Calculated properties

Crystal	Symmetry	Theory	Remark	Result
trigonal ZrS₂(0001) with a hexagonal GaN(0001)B overlayer, coincidence cell 2	-	r2SCAN+rVV10 with HSE06 band edges	-	VBM of GaN relative to ZrS₂ 1.02 eV; CBM of GaN relative to ZrS₂ 2.55 eV
C49 ZrSi₂(010) on cubic SrO(100)	-	r2SCAN+rVV10	-	shortest interatomic distance across the interface 2.26 angstrom; interface dipole 2.72 eV
F-43m CdTe(110) on R-3m NaScO2(10-14)	-	r2SCAN+rVV10	-	ideal work of separation 0.376 J/m2; shortest interatomic distance across the interface 2.26 angstrom; interface dipole 0.900 eV
hexagonal GaS(0001) on rhombohedral AlF₃(0001)	-	r2SCAN+rVV10	-	ideal work of separation 0.149 J/m2; shortest interatomic distance across the interface 3.01 angstrom; interface dipole -0.0465 eV
Pnma NaMgF3(001) on R3c BiFeO3(11-20)	-	r2SCAN+rVV10 with HSE06 band edges	-	VBM of NaMgF₃ relative to BiFeO₃ -3.78 eV; CBM of NaMgF₃ relative to BiFeO₃ 2.44 eV
Ta₅B₆	#65	r2SCAN	-	B_0 306 GPa
P4/nmm SnO(001) on P31c Si3N4(10-10)	-	r2SCAN+rVV10	-	ideal work of separation 0.946 J/m2; shortest interatomic distance across the interface 2.08 angstrom; interface dipole -0.498 eV
InRhRuHf	#216	r2SCAN	-	density 12.50 g/cm^3; atomisation energy per atom 5.87 eV atom⁻¹; density of states at the Fermi level 0.101 per eV per atom
SnCa₄Sb₃	#156	r2SCAN	-	shear modulus 16 GPa; modulus of elasticity 42 GPa
ML SnSe in contact with VN(100)	-	r2SCAN+rVV10 with HSE06 band edges	this method failed a lab check: a barrier's change between two contacts, against spectra	Schottky barrier height for electrons 0.494 eV; Schottky barrier height for holes 1.05 eV
Ir₂ErCa	#123	r2SCAN	-	formation energy from the elements -0.60 eV atom⁻¹
trigonal Ta₂C(0001) on hexagonal AlN(11-20), coincidence cell 4	-	r2SCAN+rVV10	this method failed a lab check: work of separation	ideal work of separation 2.79 J/m2
C₄₉-TiSi₂ on top of ZnTe(110)	-	r2SCAN	-	interfacial energy 0.948 J/m2
ML GeSe in contact with ZrSiSe	-	r2SCAN+rVV10 with HSE06 band edges	this method failed a lab check: a barrier's change between two contacts, against spectra	Schottky barrier height for electrons 1.52 eV; Schottky barrier height for holes 0.354 eV
R-3 MgPdF6(01-12) on R-3 MgTiO3(01-12)	-	r2SCAN+rVV10 with HSE06 band edges	-	VBM of MgPdF₆ relative to MgTiO₃ -1.63 eV; CBM of MgPdF₆ relative to MgTiO₃ -2.66 eV
rhombohedral NaScO₂(0001) on α-Al₄SiC₄(10-10)	-	r2SCAN+rVV10	-	ideal work of separation 0.887 J/m2; shortest interatomic distance across the interface 1.81 angstrom; interface dipole -3.24 eV
BePtHo	#62	r2SCAN	4f levels left out	calculated E_g 0.00 eV
monoclinic Ag₂SiS₃(001) with a cubic AgBr(100) overlayer	-	r2SCAN+rVV10 with HSE06 band edges	-	VBM of AgBr relative to Ag₂SiS₃ 0.642 eV; CBM of AgBr relative to Ag₂SiS₃ 0.0786 eV
bcc Cs(100) on monoclinic CuAl(001), coincidence cell 2	-	r2SCAN+rVV10	-	ideal work of separation 1.11 J/m2; shortest interatomic distance across the interface 3.31 angstrom; interfacial contact potential -2.42 eV
tetragonal SnO₂(100) with an orthorhombic TiSi(210) overlayer	-	r2SCAN+rVV10 with HSE06 band edges	this method failed a lab check: a barrier's change between two metals on one substrate	Schottky barrier height for electrons -0.423 eV; Schottky barrier height for holes 3.28 eV
cubic BaSnO₃(100) with a C15 MgCu₂(111) overlayer, coincidence cell 2	-	r2SCAN+rVV10 with HSE06 band edges	this method failed a lab check: a barrier's change between two metals on one substrate	Schottky barrier height for electrons -0.446 eV; Schottky barrier height for holes 3.03 eV
P63/mmc Zn(0001) on F-43m BeS(110), fit 3	-	r2SCAN+rVV10 with HSE06 band edges	this method failed a lab check: a barrier's change between two metals on one substrate	Schottky barrier height for electrons 1.00 eV; Schottky barrier height for holes 3.08 eV
TeO₂(101)–Pt(001) interface	-	r2SCAN+rVV10	this method failed a lab check: a work of adhesion's change between two substrates	ideal work of separation 1.01 J/m2; work of adhesion (capped at twice the metal surface energy) 1.01 J/m2; angle of contact 127 °
cubic NaF(100) on orthorhombic Ca₂SnO₄(101)	-	r2SCAN+rVV10	-	ideal work of separation 0.619 J/m2; shortest interatomic distance across the interface 2.26 angstrom; interface dipole -0.756 eV
cubic Ge(111) on monoclinic SrAl₄O₇(110)	-	r2SCAN+rVV10	-	ideal work of separation 1.29 J/m2; shortest interatomic distance across the interface 1.88 angstrom; interface dipole 1.86 eV
SnO₂(110)–Fe(110) interface	-	r2SCAN+rVV10	-	interfacial distance 1.47 angstrom
cubic CaSe(100) on orthorhombic MoO₃(100)	-	r2SCAN+rVV10	-	ideal work of separation 0.379 J/m2; shortest interatomic distance across the interface 2.47 angstrom; interface dipole -1.67 eV
trigonal Ta₂C(0001) on orthorhombic IrSi(010)	-	r2SCAN+rVV10	-	ideal work of separation 5.35 J/m2; shortest interatomic distance across the interface 2.56 angstrom; interfacial contact potential 0.0514 eV
orthorhombic HfGeTe₄(010) with a cubic LiBr(100) overlayer	-	r2SCAN+rVV10 with HSE06 band edges	-	VBM of LiBr relative to HfGeTe₄ -2.19 eV; CBM of LiBr relative to HfGeTe₄ 3.29 eV
amorphous Si1O0.8N0.8 on 4H-SiC	-	r2SCAN with hybrid band edges	a learned potential made the glass; this method failed a lab check: barrier for electrons	CBM of Si₁O₀.₈N₀.₈ relative to 4H-SiC 2.36 eV
Fm-3m TiN(100) on Pnma SrHfO3(010)	-	r2SCAN+rVV10 with HSE06 band edges	this method failed a lab check: a barrier's change between two metals on one substrate	Schottky barrier height for electrons 1.37 eV; Schottky barrier height for holes 4.37 eV
Ni₂DySi	#62	r2SCAN	-	V/N 14.9 Å³ per atom